DFT results

formula  space group  functional  theoretical bandgap [eV]
SiF4  I-43m  DD-r2SCANH  15.57